Calculated properties

rock salt Al0.67Sc0.33N with As on 4.17% of the anion sites, stress-free, one quasi-random Al32Sc16N46As2 cell | PBEsol (remark: the same calculation in HSE06 missed its lab check) | calculated bandgap energy (counting any defect levels) 0.42 eV
Ca and Ti co-doped wurtzite AlN (8.33% and 8.33% of cation sites, respectively), Al40Ca4Ti4N48 SQS (one configuration), (0001) film strained biaxially by 0%, homogeneous +P to -P or reverse switching through the layered hexagonal structure | HSE06 on r2SCAN+rVV10 geometries | calculated bandgap energy (at the transition state) 2.15 eV
polar orthorhombic Hf0.5Zr0.5O2 (space group 29) with cation-site Ba at 3.12% and compensating O vacancies on 1.56% of the O sublattice, (111) film with ε_xx = ε_yy = +1% in the film plane, one Zr16Hf15BaO63 SQS supercell, homogeneous reversal via space group Pbcm, O atoms traversing the cation planes | HSE06 on r2SCAN+rVV10 geometries | calculated bandgap energy (at the transition state) 5.11 eV
antipolar orthorhombic (Pbca) HfO2 doped with 6.25 cat.% Lu, charge-compensated by oxygen vacancies on 1.56% of the O sites, Hf30Lu2O63 SQS supercell, one configuration, matched to the polar phase's (001) plane at 0% biaxial strain, own lowest-energy orientation | PBEsol (remark: not checked against measurements) | calculated bandgap energy (counting any defect levels) 3.50 eV
KTaO3 perovskite, (110) film at -2% biaxial strain, space group Cmmm | G0W0@PBEsol on r2SCAN+rVV10 geometries (remark: not checked against measurements) | calculated bandgap energy 3.81 eV
zinc blende ZnO with Si on 4.17% of the cation sites and compensating vacancies on 4.17% of the cation sites, stress-free, one quasi-random Zn44Si2O48 cell | HSE06 on r2SCAN+rVV10 geometries (remark: this method missed its lab check) | calculated bandgap energy (counting any defect levels) 2.22 eV
rock-salt MgO with 2 Y for Mg and 1 Mg vacancy in 16 formula units, lowest arrangement found, stress-free, space group C2 | DD-PBE0 on r2SCAN+rVV10 geometries (remark: not checked against measurements) | calculated bandgap energy 7.37 eV
polar orthorhombic HfO2 (space group 29) with cation-site Sc at 6.25% and compensating O vacancies on 1.56% of the O sublattice, Hf30Sc2O63 SQS supercell, one configuration, matched to the polar phase's (111) plane at 0% biaxial strain, own lowest-energy orientation | r2SCAN+rVV10 (remark: not checked against measurements) | calculated bandgap energy (counting any defect levels) 3.90 eV